Computed values

crystal & case & theory & remark & electronic reaction energy [eV] & reaction free energy with each gas at 1 bar (200 °C) [eV] & reaction free energy with each gas at 1 bar (300 °C) [eV] & reaction free energy with each gas at 1 bar (400 °C) [eV] \\
\hline
the reaction Ni(PF3)4(g) + 1/2 Si2Cl6(g) + 3/2 H2(g) → NiSi(s) + 4 PF3(g) + 3 HCl(g) & - & r²SCAN+rVV10//rev-vdW-DF2 & this method missed its lab check, putting depositions too far uphill & 3.96 & 0.73 & 0.11 & -0.49 \\
reaction Mo((CH3)3CN)2(N(CH3)2)2(g) + 9 H2(g) → Mo(s) + 2 N2(g) + 12 CH4(g) & - & r²SCAN+rVV10//rev-vdW-DF2 & this method missed its lab check, putting depositions too far uphill & -8.02 & -10.53 & -11.21 & -11.84 \\
reaction Mo(N(CH3)2)4(g) + 2/3 Si3H8(g) → MoSi2(s) + 4 HN(CH3)2(g) + 2/3 H2(g) & - & optB88-vdW//rev-vdW-DF2 & this method missed its lab check, putting depositions too far uphill & -2.82 & -4.36 & -4.73 & -5.09 \\
reaction Ru(cymene)(tmm)(g) + 28 N2O(g) → Ru(s) + 14 CO2(g) + 10 H2(g) + 28 N2(g) & cymene: p-cymene, tmm: trimethylenemethane & RPBE//rev-vdW-DF2 & this method missed its lab check, putting depositions too far uphill & -65.28 & -83.59 & -86.77 & -90.03 \\
reaction 1/2 IrAl(s) + Al(C2H5)3(g) → 1/2 IrAl3(s) + 9/4 C(s) + 15/4 CH4(g) & - & RPBE//rev-vdW-DF2 & this method missed its lab check, putting depositions too far uphill & -2.46 & -3.97 & -4.25 & -4.52 \\
reaction Rh(CH2CHCH2)(CO)2(g) + 17/2 O3(g) → Rh(s) + 3 CO2(g) + 2 CO(g) + 17/2 O2(g) + 5/2 H2O(g) & - & RPBE//rev-vdW-DF2 & this method missed its lab check, putting depositions too far uphill & -28.87 & -33.12 & -34.02 & -34.90 \\
reaction Ir(Me-amd)(CO)2(g) → Ir(s) + CH3CHNCH3(g) + HCN(g) + 2 CO(g) + 1/2 H2(g) & Me-amd: N,N'-dimethylacetamidinate & r²SCAN+rVV10//rev-vdW-DF2 & this method missed its lab check, putting depositions too far uphill & 3.29 & 0.57 & 0.08 & -0.41 \\
net deposition reaction 2Ru(CO)5(g) + 9SiH2Cl2(g) = Ru2Si3(s) + 6SiHCl3(g) + 10CO(g) + 6H2(g) & - & optB88-vdW//rev-vdW-DF2 & this method missed its lab check, putting depositions too far uphill & 3.37 & -3.68 & -5.00 & -6.31 \\
reaction WCl5(g) + 9/2 SiH2Cl2(g) → WSi2(s) + 5/2 SiCl2(g) + 9 HCl(g) & - & rev-vdW-DF2 & this method missed its lab check, putting depositions too far uphill & 6.01 & 2.03 & 1.26 & 0.49 \\
reaction Ni(CH2CHCH2)Cp(g) + 2 SiH3CH3(g) → NiSi2(s) + 5 C2H2(g) + 6 H2(g) & - & r²SCAN+rVV10//rev-vdW-DF2 & this method missed its lab check, putting depositions too far uphill & 11.69 & 5.56 & 4.50 & 3.41 \\